Simulation summary

crystal, case, method, intrinsic atomic orbital charge on Mn [e], intrinsic atomic orbital charge on the L-tartrate ligand [e], mean intrinsic atomic orbital charge per water ligand [e], intrinsic atomic orbital charge on the most positive H [e], spin population on Mn
aqueous species Mn(C4H5O6)(H2O)4⁺, "octahedral, sextet, ligand bound by 1 alcohol OH and 1 carboxyl O, protonated at alcohol O, carboxyl O and coordinated alcohol O; ligand, in any protonation state: L-tartrate", ωB97M-V/SMD//B3LYP-D4 with no outer waters, 1.46, -0.73, 0.07, 0.436, 4.80